First-principles data

[r2SCAN+rVV10] Si(100)-2×1 with both atoms of every dimer capped by a single H, reaction Si-H* + CoCp2 → Si-Co(C5H5)* + CpH (ligand exchange on a hydrogen-ended surface), surface cell area 1.18 nm²: zero-point energy correction to the activation energy from the adsorbed state = -0.05 eV, zero-point vibrational contribution to the energy of the activated complex, relative to the separated reactants = -0.04 eV, ΔZPE_ads before reaction = 0.01 eV